DFT results

Calculations on a Cl–Y defect pair (Cl_O–Y_Al) in corundum (Al2O3) (charge +2, spin 1/2, about C1 symmetry, nucleus: Al with 6 O at 1.84 to 1.98 Å, 1.87 Å from the atom with the most spin) with PBEsol on HSE06 geometries yield an e²qQ/h of ²⁷Al of -2.29 MHz and a spin density integrated over the atom's Voronoi cell of -0.004 electrons.
Calculations on a ferroelectric o-phase (Pca21) Hf0.5Zr0.5O2 (111) layer between two grounded Ru (0001) contacts (6 cation planes, ordered alloy, hcp Ru strained to fit the film, single-domain abrupt model, P vs cubic fluorite, top-interface electrode layer of Nb instead of Ru, P↓ away from the top) with PBEsol on r2SCAN+rVV10 geometries (remark: the same calculation in HSE06 missed its lab check) yield an electron injection barrier at the electrode from which the polarization points away of 0.79 eV, a φBn at the interface where P points from the film into the electrode of 1.73 eV, a hole injection barrier at the electrode from which the polarization points away of 3.24 eV and a hole barrier height for polarization directed toward the interface of 2.31 eV.
Calculations on a C interstitial (C_i) in monoclinic ZrO2 (P21/c) (spin state with total moment 1 μB for defect charge -3 and 0 μB for defect charge -4, metastable form of the defect at charge -3) with DFT-r2SCAN (remark: one charge is never the lowest (negative U); the same atoms are lower as another defect; such values missed their lab check) yield a lattice relaxation energy in charge state -3, starting from the relaxed structure of charge state -4 of 1.15 eV, a Huang–Rhys S of the final charge state -3 after a vertical transition at the geometry of charge state -4 of 48, an effective phonon energy at charge -3, -3/-4 configuration coordinate of 20 meV, a lattice relaxation energy in charge state -4, starting from the relaxed structure of charge state -3 of 1.25 eV, a Huang–Rhys S of the final charge state -4 after a vertical transition at the geometry of charge state -3 of 46 and an effective phonon energy at charge -4, -3/-4 configuration coordinate of 23 meV.
With PBEsol on rescaled r2SCAN geometries, we obtain for the H-O interstitial pair in Nb (Im-3m) (pair at 2.59 Å in a cell of 108 lattice sites, bridged by 2 host atoms, 4 Nb in the first shell of H, 6 in that of O) (remark: not checked against measurements) a binding energy (positive for attraction) of -0.073 eV.
With r2SCAN+rVV10, we obtain for a 3-atom Ni cluster on monolayer MoTe2 (lowest flat-lying form) (remark: an atom lies within the surface; the flat form isn't level) a shortest Ni-Ni distance in the cluster of 2.49 angstrom, a shortest adsorbate–Mo(surface) distance of 2.36 angstrom, a cluster net charge from Bader analysis of -0.49 e, a Hirshfeld-partitioned net spin moment on the supported cluster of 0.0 Bohr magnetons and a cluster adhesion energy referenced to the unrelaxed gas-phase cluster in its supported shape (positive means bound) of 7.83 eV.
Calculations on a Sc–Si defect pair (Sc_Al–Si_Al) in 2H-AlN (charge +1, C1 symmetry, atom: the defect's Si, with 4 N as neighbours) with RPBE at r2SCAN's lattice yield an ωE (stiffest axis, all other atoms clamped) of 565 cm-1.
With rev-vdW-DF2, we obtain for Hf(NH3)I(ads) → Hf(NH2)I(ads) + H(ads) on HfN(100) with mixed Hf/N termination (remark: the barrier may be too low, as DFT didn't follow the whole path) a N-H bond length in the transition state (breaking bond) of 1.29 angstrom, a rigid-slab imaginary frequency at the first-order saddle point, given as a positive number of 1204 cm-1, a Bader charge on the adsorbate in the transition state (net) of -0.13 e and a zero-point energy contribution to the forward activation barrier of -0.19 eV.
Calculations on the recoil ejection of HfCl from the surface of aminated monoclinic HfO2(001), with 3.8 bridging NH2 and 3.8 bridging OH per nm², then modified (NH2 replaced by Cl: 0.9 per nm²) (1.06 nm² cell, 0 K, initial velocity along the outward normal given to the whole HfCl unit, which is anchored by 5 Hf-O bonds and whose Hf sits 2.54 Å below the top atom) with PBEsol on r2SCAN geometries (remark: not checked against measurements) yield a ΔE for removal of neutral HfCl to infinity (all atoms frozen) of 20.25 eV.